Simulation summary

Within SOGGA11, Mg4Pt2PdIn in R-3m, rhombohedral (keeping the Mg4Pt2PdAg lattice) is found to have a mean density of states in a window of roughly ±0.2 eV centred on E_F of 0.274 states/eV per atom.